| Formula | Space group | Theory | Result |
|---|---|---|---|
| SI2O6 (iodosyl sulfate) | C2/c | r2SCAN+rVV10 | average atomic basin volume of sulfur from Bader analysis 3.5 Å3; average atomic basin volume of iodine from Bader analysis 23.9 Å3; average atomic basin volume of oxygen from Bader analysis 15.3 Å3 |
| F9K3Mg2Mn | P-3m1 | r2SCAN+U | in-plane (ab) electron effective mass 0.54 m_e; electron effective mass along [001] 0.55 m_e |
| AuGaTe4Zn2 | I-42m | r2SCAN+rVV10 | modulus of elasticity in shear 23.1 GPa; E 60.7 GPa; Poisson's coefficient ν 0.32; mass per unit volume 6.55 g/cm^3; hydrostatic bulk modulus 54.7 GPa; universal anisotropic index 0.75 |
| Cl6Cs2TcTl | Fm-3m | r2SCAN+rVV10 shifted to the HSE06 gap | absorption coefficient at 589 nm from direct transitions 3.5 per μm; ideal solar cell efficiency η (thickness L = 0.5 μm, direct absorption) 9.6 % |
| HfRh4VZn2 | P4/mmm | r2SCAN meta-GGA | per-atom electron population of the occupied Zn(3d) states 10; centre of gravity of the occupied Zn 3d states with respect to the Fermi energy -7.39 eV |
| Na3LiTi2Si4O14·2H2O | C2/c | r2SCAN meta-GGA | splitting of the top two valence bands 0.00 eV |
| NiO10P2V2 | P21/c | r2SCAN+U | unsigned quadrupole coupling constant (QCC) of V 9.06 MHz; frequency of the uppermost V NQR line 1.93 MHz; electric field gradient (EFG) V_zz at phosphorus nuclei -1.46 ×10²¹ V/m²; EFG asymmetry (P) 0.76 |
| Ca2Mg12Au7 | P-6 | r2SCAN meta-GGA | shortest Mg–Au bond length 2.67 Å; shortest Ca–Au bond length 3.29 Å |
| La2Rh5Ga4 | Fmmm | r2SCAN meta-GGA | reflectance at a wavelength of 450 nm 51 %; reflectance at a wavelength of 550 nm 52 %; reflectance at a wavelength of 633 nm 56 %; reflectance at a wavelength of 650 nm 57 % |
| CrRu5Zr6 | Immm | r2SCAN meta-GGA | cell volume per atom 17.4 A^3/atom |
| Ba2DyBiO6 | Fm-3m | r2SCAN meta-GGA | frequency of the uppermost O NQR line 1.37 MHz |
| K2BaSbH | P4/mmm | r2SCAN+rVV10 shifted to the HSE06 gap | computed excess of the optical onset over the energy gap 0.12 eV; direct absorption onset at α = 10 μm⁻¹ 1.92 eV; absorption coefficient at 589 nm from direct transitions 13 per μm; ideal solar cell efficiency η (thickness L = 0.5 μm, direct absorption) 28.5 % |
| Ba5Zn4In | P4/mmm | r2SCAN meta-GGA | imaginary dielectric function ε_2 (interband only) at 3 eV 3.5; imaginary dielectric function ε_2 (interband only) at 5 eV 3.1 |
| AlIrMgTi | F-43m | r2SCAN meta-GGA | formation energy per atom -0.73 eV/atom |
| Sr2YZn6 | P6/mmm | r2SCAN meta-GGA | λ_dip (reflectance) 390 nm; reflectivity at the dip wavelength 29 % |
| Cm2O3 | P-3m1 | r2SCAN meta-GGA | energy above the convex hull 8 meV per atom; E_coh 6.71 eV/atom; mass per unit volume 12.03 g/cm^3; net magnetisation 0.00 μB per formula unit; formation energy per atom including spin-orbit coupling -3.468 eV/atom |